r²SCAN run on Mn4 Sb3 (space group C2/m, No. 12) finished: electronic DOS at the Fermi energy = 0.40 per eV per atom